{"formula": "Na9O18RhSi6", "sg": "Pc", "xc": "r2SCAN+rVV10", "formation energy from the elements [eV per atom]": -2.46}
{"formula": "Ni2TiZn", "sg": "Fm-3m", "xc": "r2SCAN", "formation energy from the elements [eV per atom]": -0.41}